DFT results

compound; system; functional; remark; (+2/0) charge transition level below the CBM [eV]; E_C − ε(+2/0) after any downhill hop in each charge state [eV]; trap depth of ε(+2/0) below the CBM, no hop between the two charge states [eV]
V_O in a-Ga-Zn-O (Ga:Zn = 5:1); mean over sites; HSE06; "a learned potential made the glass; not checked against measurements; the RPA puts such levels lower in energy"; 0.51; 0.43; 0.68